Task: estimate the r2SCAN+rVV10 with HSE06 band edges result for P31c Si3N4(10-10) on R-3 MgTiO3(01-12).
Answer: valence-band edge of Si₃N₄ above that of MgTiO₃ 2.04 eV and conduction-band edge of Si₃N₄ above that of MgTiO₃ 2.91 eV

Task: estimate the r2SCAN+rVV10 with HSE06 band edges result for P212121 KAs(001) on Fm-3m Rb2PtCl6(110).
Answer: valence-band edge of KAs above that of Rb₂PtCl₆ 2.28 eV and conduction-band edge of KAs above that of Rb₂PtCl₆ 0.612 eV

Q: What does r2SCAN+rVV10 with HSE06 band edges give for Ibam SiS2(010) on Cmcm Sr2Ta2O7(010)?
A: The valence-band edge of SiS₂ above that of Sr₂Ta₂O₇ is 0.459 eV and the conduction-band edge of SiS₂ above that of Sr₂Ta₂O₇ is -0.0221 eV.

Q: What does r2SCAN+rVV10 with HSE06 band edges give for the rhombohedral RbTbS₂(0001)/cubic GaAs(111)B heterojunction (remark: 4f levels left out)?
A: The valence-band edge of RbTbS₂ above that of GaAs is -2.13 eV and the conduction-band edge of RbTbS₂ above that of GaAs is -0.314 eV.

Q: What does r2SCAN+rVV10 with HSE06 band edges give for the monoclinic Nb₂O₅(111)/monoclinic InTaO₄(010) heterojunction?
A: The valence-band edge of Nb₂O₅ above that of InTaO₄ is 0.0456 eV and the conduction-band edge of Nb₂O₅ above that of InTaO₄ is -1.21 eV.

Task: estimate the r2SCAN+rVV10 with HSE06 band edges result for the rock-salt NdN(100)/tetragonal Si₃Ge(110) [diamond structure (100)] heterojunction (remark: 4f levels left out).
Answer: valence-band edge of NdN above that of Si₃Ge -0.0385 eV and conduction-band edge of NdN above that of Si₃Ge -0.368 eV

Task: estimate the r2SCAN+rVV10 with HSE06 band edges result for F-43m ScPtSb(110) on F-43m BP(110).
Answer: valence-band edge of ScPtSb above that of BP 0.842 eV and conduction-band edge of ScPtSb above that of BP -0.331 eV

Task: estimate the r2SCAN+rVV10 with HSE06 band edges result for Fm-3m Li2S(111) on Fd-3m ZnAl2S4(111).
Answer: valence-band edge of Li₂S above that of ZnAl₂S₄ -0.253 eV and conduction-band edge of Li₂S above that of ZnAl₂S₄ 0.660 eV

Q: What does r2SCAN+rVV10 with HSE06 band edges give for Fm-3m Rb2Se(111) on P-3m1 CaMg2N2(0001)?
A: The valence-band edge of Rb₂Se above that of CaMg₂N₂ is -0.566 eV and the conduction-band edge of Rb₂Se above that of CaMg₂N₂ is -1.24 eV.

Q: What does r2SCAN+rVV10 with HSE06 band edges give for the monoclinic SrNb₂O₆(011)/hexagonal ZnS(101̄0) [4H polytype] heterojunction?
A: The valence-band edge of SrNb₂O₆ above that of ZnS is -1.52 eV and the conduction-band edge of SrNb₂O₆ above that of ZnS is -0.451 eV.

Task: estimate the r2SCAN+rVV10 with HSE06 band edges result for F-43m CdTe(110) on P213 OsSi(110).
Answer: valence-band edge of CdTe above that of OsSi -1.34 eV and conduction-band edge of CdTe above that of OsSi -0.839 eV

Q: What does r2SCAN+rVV10 with HSE06 band edges give for the monoclinic SrBi₂O₄(100)/rock-salt LiF(100) heterojunction?
A: The valence-band edge of SrBi₂O₄ above that of LiF is 3.81 eV and the conduction-band edge of SrBi₂O₄ above that of LiF is -4.50 eV.

Task: estimate the r2SCAN+rVV10 with HSE06 band edges result for the perovskite YScO₃(001)/orthorhombic BaB₂Se₆(001) heterojunction.
Answer: valence-band edge of YScO₃ above that of BaB₂Se₆ -1.67 eV and conduction-band edge of YScO₃ above that of BaB₂Se₆ 2.04 eV

Task: estimate the r2SCAN+rVV10 with HSE06 band edges result for the orthorhombic RuP₂(010)/tetragonal SnO₂(100) heterojunction.
Answer: valence-band edge of RuP₂ above that of SnO₂ 2.05 eV and conduction-band edge of RuP₂ above that of SnO₂ 0.247 eV

Q: What does r2SCAN+rVV10 with HSE06 band edges give for the orthorhombic AlTaO₄(010)/fluorite CaF₂(111) heterojunction?
A: The valence-band edge of AlTaO₄ above that of CaF₂ is 2.92 eV and the conduction-band edge of AlTaO₄ above that of CaF₂ is -1.59 eV.

Task: estimate the r2SCAN+rVV10 with HSE06 band edges result for the cubic CaO(100)/monoclinic BiO₂(111̄) heterojunction.
Answer: valence-band edge of CaO above that of BiO₂ 1.12 eV and conduction-band edge of CaO above that of BiO₂ 4.12 eV

Q: What does r2SCAN+rVV10 with HSE06 band edges give for the tetragonal ScVO₄(100)/trigonal BaZnO₂(101̄0) heterojunction?
A: The valence-band edge of ScVO₄ above that of BaZnO₂ is -1.65 eV and the conduction-band edge of ScVO₄ above that of BaZnO₂ is -1.49 eV.

Q: What does r2SCAN+rVV10 with HSE06 band edges give for the β-BaB₂O₄(112̄0)/cubic SrCl₂(111) heterojunction?
A: The valence-band edge of BaB₂O₄ above that of SrCl₂ is -0.401 eV and the conduction-band edge of BaB₂O₄ above that of SrCl₂ is -0.324 eV.

Q: What does r2SCAN+rVV10 with HSE06 band edges give for Fm-3m CaS(100) on Fd-3m Ge(100)?
A: The valence-band edge of CaS above that of Ge is -2.62 eV and the conduction-band edge of CaS above that of Ge is 0.103 eV.

Q: What does r2SCAN+rVV10 with HSE06 band edges give for I-42d CuAlS2(101) on Pmc21 AlInN2(100) [wurtzite (11-20)]?
A: The valence-band edge of CuAlS₂ above that of AlInN₂ is -0.0205 eV and the conduction-band edge of CuAlS₂ above that of AlInN₂ is 0.600 eV.

Q: What does r2SCAN+rVV10 with HSE06 band edges give for the cubic PbTiO₃(100)/kesterite Cu₂ZnSnS₄(100) heterojunction?
A: The valence-band edge of PbTiO₃ above that of Cu₂ZnSnS₄ is -0.286 eV and the conduction-band edge of PbTiO₃ above that of Cu₂ZnSnS₄ is 1.09 eV.

Q: What does r2SCAN+rVV10 with HSE06 band edges give for R-3m RbNdSe2(10-14) on P4mm PbTiO3(100) (remark: 4f levels left out)?
A: The valence-band edge of RbNdSe₂ above that of PbTiO₃ is 1.50 eV and the conduction-band edge of RbNdSe₂ above that of PbTiO₃ is 1.15 eV.

Task: estimate the r2SCAN+rVV10 with HSE06 band edges result for the hexagonal GaN(112̄0)/antiperovskite K₃OI(100) heterojunction.
Answer: valence-band edge of GaN above that of K₃OI 0.626 eV and conduction-band edge of GaN above that of K₃OI 1.47 eV

Task: estimate the r2SCAN+rVV10 with HSE06 band edges result for the hexagonal GaN(101̄0)/monoclinic As₂Te₃(100) heterojunction.
Answer: valence-band edge of GaN above that of As₂Te₃ -0.878 eV and conduction-band edge of GaN above that of As₂Te₃ 1.66 eV